Computed values

Ti4NbN5(001) (Immm, no. 71), 22.8 Å film | GGA-PBE | calculated Eg 0.00 eV